With rev-vdW-DF2, we obtain for CH on Ni/Si-terminated NiSi(111) in the presence of preadsorbed silicon (7.8 × 10¹⁴ atoms/cm²) (supercell area of 1.16 nm²) (remark: the surface itself rearranges) a nearest-neighbour C_ads–Si_surf distance of 1.89 Å and a C–H bond length in the adsorbate of 1.10 Å. Calculations on MoCl5 adsorbed on a full inhibitor layer of 1-hexyne (bound by BuCCH → C6H9* + ½ H2; 5.4 per nm²), less one molecule per cell, on clean W(110) (surface cell area 1.48 nm²) with transition-state theory on rev-vdW-DF2//r²SCAN+rVV10 (remark: not checked against measurements; the adsorbed precursor is ionized, so this holds only at about one per cell; with estimated vibrations) yield a molecular desorption activation energy from the local Arrhenius slope at 400 °C of 0.85 eV, a log10 of the molecular desorption rate constant in s⁻¹ at 250 °C of 8.6, a log10 of the molecular desorption rate constant in s⁻¹ at 400 °C of 10.5 and a log10 of the molecular desorption rate constant in s⁻¹ at 550 °C of 11.6. Calculations on the reaction O-Si(SiCl3)Cl2* + H → O-Si(SiCl3)Cl* + HCl (ligand's removal by a hydrogen atom; following O-H* + Si2Cl6 → O-Si(SiCl3)Cl2* + HCl; the grafted Si is bonded to one O of the surface; SiCl3 = trichlorosilyl) on α-cristobalite SiO2(101) terminated by 4.9 non-geminal single silanol groups per nm² (1.63 nm² supercell) with transition-state theory on ωB97M-V//r²SCAN+rVV10 (remark: not checked against measurements) yield a log10 of the gas-surface reaction rate in s⁻¹ per free site at a reactant gas pressure of 1 Torr and 100 °C of -6.4, a log10 of the gas-surface reaction rate in s⁻¹ per free site at a reactant gas pressure of 1 Torr and 200 °C of -3.9, a log10 of the gas-surface reaction rate in s⁻¹ per free site at a reactant gas pressure of 1 Torr and 300 °C of -2.2 and a log10 of the gas-surface reaction rate in s⁻¹ per free site at a reactant gas pressure of 1 Torr and 400 °C of -1.1. With r²SCAN+rVV10, we obtain for a single C adatom on Mo(110) (remark: not checked against measurements) an energy of adsorption from the free atom (negative for stable adsorption) of -7.905 eV.